Zr2Pt9Au in P4/mmm, No. 123 was studied in DFT-r2SCAN, where its interband ε2 at 3 eV equals 17 and its interband ε2 at 5 eV equals 9.0. Hf6Co5Ir in Immm was studied in DFT-r2SCAN, where its μ_Ir equals 0.23 μB. Na2PuGeTe4 in P2/m, No. 10 was studied in r2SCAN+rVV10, where its average volume per atom equals 30.5 Å³ per atom. W2Mn3Fe in P6_3/mmc, No. 194 was studied in DFT-r2SCAN, where its EFG tensor eigenvalue Vzz for W equals 7.47 ×10²¹ V/m², its ηQ(W) equals 0.75, its EFG tensor eigenvalue Vzz for Mn equals 1.52 ×10²¹ V/m², its ηQ(Mn) equals 0.64, its magnitude of the Mn quadrupole coupling constant equals 12.1 MHz and its maximum manganese nuclear quadrupole resonance (NQR) frequency equals 3.41 MHz. CdSc2Se4 in Fd-3m, No. 227 was studied in r2SCAN+rVV10, where its ηQ(Se) equals 0.00. KTl2Zn2F7 in I4/mmm, No. 139 was studied in DFT-r2SCAN, where its average electron effective mass equals 0.75 m0. Gd2Co3Zn14 in R-3m, No. 166 was studied in DFT-r2SCAN, where its formation enthalpy equals -0.23 eV atom⁻¹. Rb3Np3SnS8 in R-3m, No. 166 was studied in r2SCAN+rVV10, where its average electron effective mass equals 0.88 m0. Sr2InGaO5 in Cmc2_1, No. 36 was studied in DFT-r2SCAN, where its energy offset between the first and second valence bands equals 0.12 eV. Within DFT-r2SCAN, Ru2SbAs3 in Pm is found to have a formation enthalpy of -0.37 eV atom⁻¹. BaCa2RuO5 in Immm, No. 71 was studied in DFT-r2SCAN, where its shear modulus μ equals 69.9 GPa, its elastic modulus (E) equals 178 GPa, its lateral contraction ratio ν equals 0.28, its density ρ equals 5.29 g/cm3, its inverse volume compressibility equals 131 GPa and its universal anisotropic index equals 0.71. Within DFT-r2SCAN, Ca6Pt2Au in Immm is found to have a bandgap calculated with spin–orbit coupling (SOC) of 0.00 eV.